DFT results

AlIn$_{3}$N$_{4}$ (space group No. 215), neutral N monovacancy, 32-atom cell / DFT (PBEsol) / mean radial displacement of the defect's first coordination shell (positive outward) 0.001 Å / largest atomic shift in the host crystal 0.320 Å
Zr$_{4}$Al$_{2}$CO (space group No. 164), neutral O monovacancy, 32-atom cell / DFT (PBEsol) / mean radial displacement of the defect's first coordination shell (positive outward) 0.014 Å / largest atomic shift in the host crystal 0.027 Å